With HSE06, we obtain for Sn on Hf's site next to interstitial H in monoclinic HfO2 [P21/c] (charge 0, spin 1/2, about C1 symmetry, nucleus: O with 1 H at 0.97 Å, 2 Hf at 2.14 to 2.24 Å and 1 Sn at 2.29 Å, 2.29 Å from the atom with the most spin) (remark: this charge is never the stable one) an isotropic hyperfine interaction with the oxygen-17 nucleus of -81.4 MHz, an anisotropic part b of the ¹⁷O hyperfine interaction (A∥ = a_iso + 2b) of -8.70 MHz, an eQV_zz/h at the ¹⁷O nucleus of -6.39 MHz, an EFG asymmetry (Vxx − Vyy)/Vzz of 0.24, an integrated spin magnetization in the atom's Voronoi volume of 0.062 electrons and a s-projected spin magnetization within the atom's PAW sphere of 0.009 electrons.

With PBEsol on HSE06 geometries, we obtain for F on O's site next to Sn on Si's site in alpha-quartz SiO2 [P3221] (charge 0, spin 1/2, about C1 symmetry, nucleus: O with 2 Si at 1.62 to 1.63 Å, 3.15 Å from the atom with the most spin) an isotropic hyperfine interaction with the oxygen-17 nucleus of -17.7 MHz, an anisotropic part b of the ¹⁷O hyperfine interaction (A∥ = a_iso + 2b) of -3.23 MHz, an eQV_zz/h at the ¹⁷O nucleus of -5.05 MHz and an integrated spin magnetization in the atom's Voronoi volume of 0.038 electrons.